r²SCAN gives BaZn9Al4 (I4/mcm) a bare Drude plasma energy of 4.54 eV, a smallest eigenvalue of the unscreened plasma frequency tensor of 4.33 eV, a lowest plasmon energy of 12.32 eV, a plasmonic figure of merit −ε′/ε″ at 633 nm of 0.57, a solar absorptance α_s (opaque) of 24 % and a visible light transmittance of a 10 nm film of 14 %.
r²SCAN gives LaNb2N4 (Cmcm) a width of the hyperbolic region of 0.60 eV and a mean imaginary part of the interband dielectric function from 800 to 2500 nm of 4.3.
r²SCAN+rVV10 predicts that As2P (C2/m) has a calculated direct-gap volume deformation potential a_V of 2.01 eV and an incompressibility K of 15.9 GPa.
r²SCAN gives LiHoSe2 (R-3m) a formation energy of -2.0 eV atom⁻¹.
r²SCAN gives Sc3RuIn (Fmmm) a principal component of the electric field gradient at the ruthenium site of -12.9 ×10²¹ V/m², a η of the EFG at Ru of 0.35, a magnitude of C_Q(Ru) of 143 MHz, a highest zero-field quadrupole resonance frequency of the Ru nuclei of 42.1 MHz, a principal component of the electric field gradient at the indium site of 2.05 ×10²¹ V/m² and a η of the EFG at In of 0.75.
r²SCAN+rVV10 predicts that Cs2TaBr5Cl (I4mm) has a formation energy of -1.6 eV atom⁻¹.
r²SCAN predicts that Y5P4Se (Immm) has a stiffness coefficient c11 of 170 GPa, a stiffness coefficient c12 of 29.5 GPa, a stiffness coefficient c13 of 68.6 GPa, a stiffness coefficient c22 of 214 GPa, a stiffness coefficient c23 of 29.4 GPa and a stiffness coefficient c33 of 167 GPa.
r²SCAN gives GdURu2 (P4/mmm) a mean Bader charge on gadolinium atoms of 1.32 e, a mean Bader charge on uranium atoms of 1.06 e and a mean Bader charge on ruthenium atoms of -1.19 e.
r²SCAN predicts that DyCo2In (Pmma) (remark: 4f moments left out) has a d ln M/d ln V of 0.54 and an incompressibility K of 97.7 GPa.
r²SCAN gives SrMgIn2Al (I-4m2) a mean Bader charge on strontium atoms of 1.38 e, a mean Bader charge on magnesium atoms of 1.44 e, a mean Bader charge on indium atoms of -1.51 e and a mean Bader charge on aluminum atoms of 0.21 e.
HSE predicts that La4Co3O9 (Pnma) has a calculated E_g (direct) of 3.28 eV.
r²SCAN predicts that Sr3Al11 (Immm) has a PDOS(E_F) of strontium 4d orbitals per eV per atom of Sr of 0.42 and a PDOS(E_F) of aluminum 3p orbitals per eV per atom of Al of 0.27.
r²SCAN gives Hf2ZrZn3 (P4/mmm) a PDOS(E_F) of hafnium 5d orbitals per eV per atom of Hf of 0.30, a PDOS(E_F) of zirconium 4d orbitals per eV per atom of Zr of 0.29 and a PDOS(E_F) of zinc 3d orbitals per eV per atom of Zn of 0.005.
r²SCAN gives Al2Ge2O7 (C2/m) an energy above the ground-state hull of 123 meV/atom, an E_coh of 5.55 eV atom⁻¹ and a ρ of 4.40 g/cm³.
r²SCAN+U+rVV10 gives Fr3CoO3 (P21/m) a m_h* (4° from c) of 6.1 m_0.
r²SCAN gives Ca2AuIn8 (P4/mmm) a reflectance at 450 nm of 74 %, a reflectance at 550 nm of 75 %, a reflectance at 633 nm of 78 % and a reflectance at 650 nm of 78 %.